First-principles data

Calculations on MgAlSbTe [R3m] with r2SCAN+rVV10 yield a crystallographic density D$_x$ of 4.00 g/cc, a formation energy with respect to competing phases of 55 meV/atom and a cohesive energy of the solid of 3.29 eV per atom.

Calculations on YPd$_2$In [Fm$\bar{3}$m] with r2SCAN yield a net magnetization of 0.00 μB per atom.

Calculations on KNb$_2$B$_2$O$_2$ [R$\bar{3}$m] with anisotropic Eliashberg theory in r2SCAN yield a superconducting transition temperature from anisotropic Eliashberg theory with the r2SCAN functional of 0.2 K.

Calculations on Ti3Te [Pm-3m] with linear response in r2SCAN yield a r2SCAN electron-phonon coupling strength of 1.43.

Calculations on Y3In3SnTe7 [R3] with r2SCAN yield a net magnetization of 0.00 μB per atom.

With r2SCAN+rVV10, we obtain for Mg$_3$SbI$_3$ [Pm$\bar{3}$m] a crystallographic density D$_x$ of 4.56 g/cc, a formation energy with respect to competing phases of 119 meV/atom and a cohesive energy of the solid of 2.64 eV per atom.

With r2SCAN+rVV10, we obtain for LiAlSn$_2$Sb$_4$ [I$\bar{4}$] a calculated Kane energy parameter of the lowest vertical band-to-band transition of 3.81 eV.

Calculations on Tl$_5$Se$_3$ [I4/m] with r2SCAN yield a volume per atom of 29.6 Å³ per atom.

Calculations on Rb2BeSiO4 [C2] with HSE06 yield a calculated E$_{gap}$ of 6.08 eV.

Calculations on InTiSbO$_6$ [P4$_2$nm] with HSE06 yield a calculated E$_{gap}$ of 3.75 eV.

With r2SCAN, we obtain for LiPdH [P213] an E$_f$ of -0.40 eV per atom.

With r2SCAN with spin-orbit coupling, we obtain for LiSbS2 [Pmn21] a bandgap computed using r2SCAN with SOC of 0.75 eV.

Calculations on NbOCl2 [C2] with r2SCAN yield a high-frequency dielectric constant ε$_∞$ of 4.85.

With PBEsol, we obtain for KOCN [Amm2] a high-frequency dielectric constant ε$_∞$ of 2.09, a frequency of the lowest-lying optic mode at the zone centre of 50 cm-1 and a highest zone-centre phonon wavenumber with the longitudinal-optical (LO) correction of 2269 cm-1.

Calculations on BaAuHSe [R3m] with HSE06 yield an E$_f$ of -0.96 eV per atom.

Calculations on Tl$_4$Hg$_3$F$_4$ [Pmm2] with optB86b-vdW yield a volume per atom of 24.5 Å³ per atom.